{"formula": "Al3B2As5", "sg": "I-4m2", "case": "neutral Al vacancy (site 1 of 2), 50-atom cell", "xc": "HISS", "remark": "doubtful", "theoretical widest gap in the density of states around E_F [eV]": 0.403}
{"formula": "Ga3AlP4", "sg": "P3m1", "case": "Pb substituting for Al (site 1 of 2), 1 in 6", "xc": "HSE06", "theoretical widest gap in the density of states around E_F [eV]": 0.804, "theoretical occupied-unoccupied gap [eV]": 0.000}
{"formula": "Hf2CSi", "sg": "No. 194", "xc": "HSE06", "remark": "doubtful: it includes the strain energy of another functional's geometry", "formation enthalpy [eV atom⁻¹]": -0.86}
{"formula": "Y2RhGa3", "sg": "P63/mmc", "case": "(10-10) surface, 14.2 Å film", "xc": "vdW-DF2", "workfunction [eV]": 3.45}